Simulation summary

According to r2SCAN on HSE06 geometries, Sc on Hf's site next to interstitial H in monoclinic HfO2 [P21/c] (charge -1, spin 1/2, about C1 symmetry, nucleus: O with 4 Hf at 2.11 to 2.28 Å, 2.19 Å from the atom with the most spin) (remark: this charge is never the stable one) has a quadrupole coupling eQVzz/h of ¹⁷O of -0.52 MHz and a net spin on the atom (in its Voronoi cell) of 0.076 electrons.